Task: estimate the HSE06+D3 result for As1 At3 (R-3) (under 3 GPa).
Answer: relative change in volume ΔV/V0 -19.12 %

Q: What does r2SCAN give for As3 Ga4 In1 N2 (R3m) (under 1.5 GPa)?
A: The relative change in volume ΔV/V0 is -1.714 %.

Task: estimate the r2SCAN result for Ge3 Rh1 Sr1 (I4mm) (under 2.5 GPa).
Answer: relative change in volume ΔV/V0 -2.618 %

Q: What does r2SCAN give for Fe7Al2 (P-3m1) (at 6 GPa)?
A: The relative change in volume ΔV/V0 is -3.447 %.

Task: estimate the r2SCAN result for Al1 As4 B3 (R3m) (under 20 GPa).
Answer: relative change in volume ΔV/V0 -12.98 %

Task: estimate the r2SCAN result for Li2ClBr (P-4m2) (at 2 GPa).
Answer: relative change in volume ΔV/V0 -7.023 %

Task: estimate the r2SCAN result for PtCoO2 (R-3m) (at 10 GPa).
Answer: relative change in volume ΔV/V0 -3.529 %

Task: estimate the HSE06 result for InGa2Al3Sb6 (P3m1) (at 3 GPa).
Answer: relative change in volume ΔV/V0 -4.939 %

Q: What does HSE06 give for low-pressure Mg3BN3 (under 12 GPa)?
A: The relative change in volume ΔV/V0 is -8.698 %.

Task: estimate the r2SCAN result for Cd1 Hg3 S5 Zn1 (R3m) (under 1 GPa).
Answer: relative change in volume ΔV/V0 -1.555 %

Task: estimate the r²SCAN+D3(BJ) result for β-TiBr3 (under 3 GPa).
Answer: relative change in volume ΔV/V0 -11.62 %

Task: estimate the PBEsol result for MnAl (P4/mmm) (at 10 GPa).
Answer: relative change in volume ΔV/V0 -5.242 %

Task: estimate the r2SCAN result for calcite CaCO3 (R-3c) (at 5 GPa).
Answer: relative change in volume ΔV/V0 -5.435 %

Q: What does r2SCAN give for Ca1 Cs1 P1 (P4/nmm) (under 4 GPa)?
A: The relative change in volume ΔV/V0 is -11.81 %.

Q: What does r2SCAN give for Cu2 V3 (I4/mmm) (under 6 GPa)?
A: The relative change in volume ΔV/V0 is -2.953 %.

Q: What does r²SCAN+D3(BJ) give for C1 S2 (R-3c) (under 4 GPa)?
A: The relative change in volume ΔV/V0 is -23.45 %.